First-principles data

Crystal, Space group, Method, Remark, Result
tetragonal CrB, "I41/amd, No. 141", r2SCAN meta-GGA, the magnetic order is undecided, largest atomic moment 0.45 μB; magnetisation 0.00 T; size of the spin polarisation at Fermi level 0.00 %; lead of parallel spins over the best other order -2 meV per magnetic atom
Mg4Ti3O10, "P1, No. 1", HSE06 hybrid DFT, -, calculated least direct gap 5.02 eV; density 3.58 g/cm³; energy above competing phases 26 meV/atom
Zn14InGa3O20, "P2/m, No. 10", r2SCAN meta-GGA, -, mean surface energy of the equilibrium shape 0.61 J/m²; share of the equilibrium shape on its main form of face 63 %; flatness of the equilibrium shape 3.06; elongation of the equilibrium shape 1.02; sphericity of the equilibrium shape 0.71; formation energy of a 5 nm particle -1.660 eV per atom
La2Ir2O7, "Fd-3m, No. 227", r2SCAN meta-GGA, -, energy of formation -2.21 eV/atom